DFT results

r2SCAN+D3(BJ)-ATM run on CuNbO3 [P-1], (010) surface, 18.0 Å film finished: surface formation energy = 0.89 J m-2
PET-OMat-S (machine-learned potential) run on Ca-Au-Zn compound CaAuZn₃ [I4mm], (1 0 0) face, 6.1 Å thick layer finished: surface formation energy = 0.74 J m-2
PET-OMat-S (machine-learned potential) run on hafnium telluride (HfTe) [P6̄m2], (112̄0) face, 11.1 Å thick layer finished: surface formation energy = 0.93 J m-2
r²SCAN run on CdSbO2Cl [P21/m], (010) surface, 8.0 Å film finished: surface formation energy = 0.49 J m-2